We ran PBEsol ΔSCF on r²SCAN+rVV10 geometries on a Cl atom (bonded to Zr; one of 4 alike) of intact adsorbed ZrCl4 on amorphous SiO2 surface at a coverage of 4.1 OH per nm² (adsorbed at a surface density of 0.69 × 10¹⁴ per cm²) (remark: its lab check passed, but had no case like this; one small patch, and a learned potential made the glass; the surface is metastable, as it has a lower form) and found that its Cl 2p3/2 XPS binding energy referred to the vacuum level of the surface before adsorption and calibrated to a single measured peak is 204.09 eV.